According to r²SCAN, CoPdNi$_{2}$Si$_{8}$ [Cm] has a shortest distance from Si to its first shell of neighbours of 2.291 Å and a longest distance from Si to its first shell of neighbours of 2.942 Å.

At the r²SCAN level, Pd2Ni2SiGe3 [Pm] shows a shortest distance from Si to its first shell of neighbours of 2.364 Å and a longest distance from Si to its first shell of neighbours of 2.722 Å.

According to r²SCAN, SnGeSi$_{5}$C$_{5}$ [Cm] has a shortest distance from Si to its first shell of neighbours of 1.744 Å and a longest distance from Si to its first shell of neighbours of 1.945 Å.

At the r²SCAN level, Sn2Ge3Si7 [Cm] shows a shortest distance from Si to its first shell of neighbours of 2.372 Å and a longest distance from Si to its first shell of neighbours of 2.532 Å.

At the GGA-PBEsol level, SnSi$_{2}$ [Cm] shows a shortest distance from Si to its first shell of neighbours of 2.330 Å and a longest distance from Si to its first shell of neighbours of 2.594 Å.

At the r²SCAN level, Si$_{8}$C$_{5}$Ge$_{3}$ [Pm] shows a shortest distance from Si to its first shell of neighbours of 1.851 Å and a longest distance from Si to its first shell of neighbours of 1.960 Å.

At the DFT-LDA level, HfSi2N4 [Pm] shows a shortest distance from Si to its first shell of neighbours of 1.700 Å and a longest distance from Si to its first shell of neighbours of 1.833 Å.

According to GGA-PBEsol, Sn2Si3Ge5 [Cm] has a shortest distance from Si to its first shell of neighbours of 2.409 Å and a longest distance from Si to its first shell of neighbours of 2.597 Å.

At the r²SCAN level, TaW$_{3}$GeSi$_{7}$ [Cm] shows a shortest distance from Si to its first shell of neighbours of 2.602 Å and a longest distance from Si to its first shell of neighbours of 2.694 Å.

According to r²SCAN, SnSiO$_{4}$ [P2] has a shortest distance from Si to its first shell of neighbours of 1.617 Å and a longest distance from Si to its first shell of neighbours of 1.645 Å.

According to GGA-PBEsol, GeSi2N4 [P21/m] has a shortest distance from Si to its first shell of neighbours of 1.736 Å and a longest distance from Si to its first shell of neighbours of 1.758 Å.

According to r²SCAN, SnSi$_{4}$Ge$_{5}$ [Cm] has a shortest distance from Si to its first shell of neighbours of 2.384 Å and a longest distance from Si to its first shell of neighbours of 2.425 Å.

At the GGA-PBEsol level, Pt$_{4}$GeSi [C2/m] shows a shortest distance from Si to its first shell of neighbours of 2.443 Å and a longest distance from Si to its first shell of neighbours of 2.504 Å.

According to GGA-PBEsol, FeCrSiGe [P21] has a shortest distance from Si to its first shell of neighbours of 2.255 Å and a longest distance from Si to its first shell of neighbours of 2.597 Å.

According to GGA-PBEsol, GeSiN$_{2}$O [Cc] has a shortest distance from Si to its first shell of neighbours of 1.632 Å and a longest distance from Si to its first shell of neighbours of 1.736 Å.

At the r²SCAN level, Ti2V2Si3Ge [Pm] shows a shortest distance from Si to its first shell of neighbours of 2.358 Å and a longest distance from Si to its first shell of neighbours of 2.804 Å.

At the GGA-PBE level, Ni$_{2}$GeSi [P2$_{1}$/m] shows a shortest distance from Si to its first shell of neighbours of 2.287 Å and a longest distance from Si to its first shell of neighbours of 2.413 Å.

At the GGA-PBE level, Al2GeSiO7 [Cm] shows a shortest distance from Si to its first shell of neighbours of 1.597 Å and a longest distance from Si to its first shell of neighbours of 1.703 Å.

At the GGA-PBEsol level, SiSn [Cm] shows a shortest distance from Si to its first shell of neighbours of 2.347 Å and a longest distance from Si to its first shell of neighbours of 2.600 Å.

At the GGA-PBE level, thortveitite (Sc$_{2}$Si$_{2}$O$_{7}$) shows a shortest distance from Si to its first shell of neighbours of 1.624 Å and a longest distance from Si to its first shell of neighbours of 1.648 Å.

According to GGA-PBE, TiTaSiGe [Cm] has a shortest distance from Si to its first shell of neighbours of 2.556 Å and a longest distance from Si to its first shell of neighbours of 2.836 Å.

According to GGA-PBE, Pd3Ni5Si8 [Cm] has a shortest distance from Si to its first shell of neighbours of 2.260 Å and a longest distance from Si to its first shell of neighbours of 2.784 Å.

According to GGA-PBEsol, Co2GeSi [P21] has a shortest distance from Si to its first shell of neighbours of 2.311 Å and a longest distance from Si to its first shell of neighbours of 2.810 Å.

At the r²SCAN level, K6Si2O7 [P21/c] shows a shortest distance from Si to its first shell of neighbours of 1.624 Å and a longest distance from Si to its first shell of neighbours of 1.683 Å.

At the r²SCAN level, Sn$_{4}$GeSi$_{7}$ [Cm] shows a shortest distance from Si to its first shell of neighbours of 2.369 Å and a longest distance from Si to its first shell of neighbours of 2.620 Å.

According to GGA-PBE, HfTiSi$_{2}$ [P2$_{1}$/m] has a shortest distance from Si to its first shell of neighbours of 2.428 Å and a longest distance from Si to its first shell of neighbours of 2.848 Å.

At the GGA-PBEsol level, Mg$_{2}$GeSiN$_{4}$ [P2$_{1}$] shows a shortest distance from Si to its first shell of neighbours of 1.748 Å and a longest distance from Si to its first shell of neighbours of 1.767 Å.

According to GGA-PBE, SnSi$_{7}$C$_{8}$ [Cm] has a shortest distance from Si to its first shell of neighbours of 1.827 Å and a longest distance from Si to its first shell of neighbours of 1.972 Å.

According to GGA-PBEsol, Pt$_{8}$GeSi$_{3}$ [P2/m] has a shortest distance from Si to its first shell of neighbours of 2.435 Å and a longest distance from Si to its first shell of neighbours of 2.479 Å.

According to GGA-PBE, PdPt$_{3}$Ge$_{2}$Si$_{2}$ [Pm] has a shortest distance from Si to its first shell of neighbours of 2.432 Å and a longest distance from Si to its first shell of neighbours of 2.976 Å.

At the GGA-PBE level, high-temperature clinoenstatite (MgSiO3) [C2/c] shows a shortest distance from Si to its first shell of neighbours of 1.607 Å and a longest distance from Si to its first shell of neighbours of 1.682 Å.

According to r²SCAN, CoPd$_{3}$Ge$_{2}$Si$_{2}$ [Pm] has a shortest distance from Si to its first shell of neighbours of 2.317 Å and a longest distance from Si to its first shell of neighbours of 2.713 Å.